First-principles data

amorphous InGaZnO₄ generated with a cooling rate of 270 K/ps, O atom (neighbours Ga at 1.86 Å (which has 4 O), Zn at 1.96 Å (5 O), In at 2.22 Å (6 O), In at 2.30 Å (5 O); 1.55 Å from the defect) at an O vacancy (charge +2; the missing O was bonded to 3 In and 1 Zn; nearest metals In at 1.8 Å, Zn at 2.2 Å, In at 2.4 Å, In at 2.6 Å and Zn at 3.3 Å), smeared by 1 eV, energy axis anchored to the peak position measured for ZnO
functional: r2SCAN with half a core hole
remark: such values missed their lab check; a learned potential made the glass; includes a lasting rearrangement of the glass
O K-edge onset energy (σ = 0.25 Mb): 532.06 eV
spectral centroid Ec of the oxygen K-edge absorption in the range 528 to 548 eV: 538.78 eV
position of the 1st of 2 absorption peaks at the O K edge: 534.8 eV
O K-edge absorption peak energy (2nd of 2 peaks): 543.1 eV

amorphous Ga-Zn-O with Ga:Zn = 2:1, O atom (neighbours Ga at 1.84 Å (which has 4 O), Ga at 1.87 Å (4 O), Zn at 1.93 Å (4 O)), sample 5, generated by quenching, no defect introduced, smeared by 1 eV, energy axis anchored to the peak position measured for ZnO
functional: LAK with a full core hole on r2SCAN geometries
remark: such values missed their lab check; a learned potential made the glass
O K-edge onset energy (σ = 0.25 Mb): 532.53 eV
spectral centroid Ec of the oxygen K-edge absorption in the range 528 to 548 eV: 538.80 eV
position of the 1st of 2 absorption peaks at the O K edge: 534.0 eV
O K-edge absorption peak energy (2nd of 2 peaks): 537.9 eV

amorphous In-Ga-Zn-O (In:Ga:Zn = 2:3:1), O atom (neighbours In at 2.09 Å (which has 5 O), In at 2.09 Å (5 O), Ga at 2.09 Å (6 O)), sample 4, generated by quenching, no defect introduced, smeared by 1 eV, energy axis anchored to the peak position measured for ZnO
functional: r2SCAN with half a core hole
remark: such values missed their lab check; a learned potential made the glass
O K-edge onset energy (σ = 0.25 Mb): 530.98 eV
spectral centroid Ec of the oxygen K-edge absorption in the range 528 to 548 eV: 538.37 eV
position of the 1st of 4 absorption peaks at the O K edge: 532.9 eV
O K-edge absorption peak energy (2nd of 4 peaks): 534.9 eV
position of the 3rd of 4 oxygen K-edge X-ray absorption peaks: 539.5 eV
energy of the 4th of 4 peaks in the oxygen K-edge X-ray absorption spectrum: 545.2 eV

amorphous In-Ga-Zn-O (In:Ga:Zn = 1:4:1), O atom (neighbours Ga at 1.84 Å (which has 4 O), Ga at 1.87 Å (4 O), Ga at 2.04 Å (6 O)), sample 3, generated by quenching, no defect introduced, smeared by 1 eV, energy axis anchored to the peak position measured for ZnO
functional: r2SCAN with half a core hole
remark: such values missed their lab check; a learned potential made the glass
O K-edge onset energy (σ = 0.25 Mb): 532.64 eV
spectral centroid Ec of the oxygen K-edge absorption in the range 528 to 548 eV: 539.28 eV
position of the 1st of 2 absorption peaks at the O K edge: 536.2 eV
O K-edge absorption peak energy (2nd of 2 peaks): 540.8 eV

amorphous Ga-Zn-O with Ga:Zn = 1:5, O atom (neighbours Ga at 1.89 Å (which has 4 O), Zn at 2.00 Å (4 O), Zn at 2.03 Å (4 O), Zn at 2.11 Å (5 O)), sample 3, generated by quenching, no defect introduced, smeared by 1 eV, energy axis anchored to the peak position measured for ZnO
functional: r2SCAN with half a core hole
remark: such values missed their lab check; a learned potential made the glass
O K-edge onset energy (σ = 0.25 Mb): 532.44 eV
spectral centroid Ec of the oxygen K-edge absorption in the range 528 to 548 eV: 538.87 eV
position of the 1st of 2 absorption peaks at the O K edge: 535.0 eV
O K-edge absorption peak energy (2nd of 2 peaks): 540.3 eV

amorphous In-Zn-O with In:Zn = 2:1, O atom (neighbours In at 2.12 Å (which has 5 O), In at 2.13 Å (5 O), In at 2.18 Å (5 O)), sample 5, generated by quenching, no defect introduced, smeared by 1 eV, energy axis anchored to the peak position measured for ZnO
functional: LAK with a full core hole on r2SCAN geometries
remark: such values missed their lab check; a learned potential made the glass
O K-edge onset energy (σ = 0.25 Mb): 531.55 eV
spectral centroid Ec of the oxygen K-edge absorption in the range 528 to 548 eV: 538.07 eV
position of the 1st of 2 absorption peaks at the O K edge: 533.1 eV
O K-edge absorption peak energy (2nd of 2 peaks): 535.8 eV

amorphous In-Zn oxide (In:Zn = 5:1), O atom (neighbours In at 2.06 Å (which has 5 O), In at 2.10 Å (5 O), In at 2.18 Å (5 O)), defect-free, quenched sample 2, 1 eV broadening, energy scale calibrated to ZnO's measured peak
functional: LAK with a full core hole on r2SCAN geometries
remark: such values missed their lab check; a learned potential made the glass
O K-edge onset energy (σ = 0.25 Mb): 530.90 eV
spectral centroid Ec of the oxygen K-edge absorption in the range 528 to 548 eV: 538.62 eV
position of the 1st of 4 absorption peaks at the O K edge: 532.3 eV
O K-edge absorption peak energy (2nd of 4 peaks): 538.6 eV
position of the 3rd of 4 oxygen K-edge X-ray absorption peaks: 542.5 eV
energy of the 4th of 4 peaks in the oxygen K-edge X-ray absorption spectrum: 547.0 eV

amorphous In-Ga oxide (In:Ga = 2:1), O atom (neighbours Ga at 2.04 Å (which has 6 O), In at 2.12 Å (5 O), In at 2.19 Å (6 O), In at 2.26 Å (7 O)), defect-free, quenched sample 2, 1 eV broadening, energy scale calibrated to ZnO's measured peak
functional: r2SCAN with half a core hole
remark: such values missed their lab check; a learned potential made the glass
O K-edge onset energy (σ = 0.25 Mb): 532.00 eV
spectral centroid Ec of the oxygen K-edge absorption in the range 528 to 548 eV: 538.34 eV
position of the 1st of 3 absorption peaks at the O K edge: 534.3 eV
O K-edge absorption peak energy (2nd of 3 peaks): 539.0 eV
position of the 3rd of 3 oxygen K-edge X-ray absorption peaks: 540.8 eV

amorphous In-Ga oxide (In:Ga = 1:2), O atom (of a hydroxyl; neighbours Ga at 1.91 Å (which has 5 O), Ga at 2.07 Å (5 O), In at 2.31 Å (6 O); H at 1.003 Å; 1.0 Å from the defect) at interstitial H (charge +1; as a hydroxyl; nearest metals Ga at 2.3 Å, Ga at 2.5 Å, Ga at 2.6 Å, In at 2.8 Å and In at 2.9 Å), 1 eV broadening, energy scale calibrated to ZnO's measured peak
functional: LAK with a full core hole on r2SCAN geometries
remark: such values missed their lab check; a learned potential made the glass
O K-edge onset energy (σ = 0.25 Mb): 534.65 eV
spectral centroid Ec of the oxygen K-edge absorption in the range 528 to 548 eV: 539.82 eV
position of the 1st of 2 absorption peaks at the O K edge: 538.2 eV
O K-edge absorption peak energy (2nd of 2 peaks): 540.0 eV